DFT results

When a Sr$_3$CoC$_3$N$_3$(0001) slab (P6$_3$/m) (10.7 Å slab) is calculated with GAM, the ionization energy is 2.19 eV.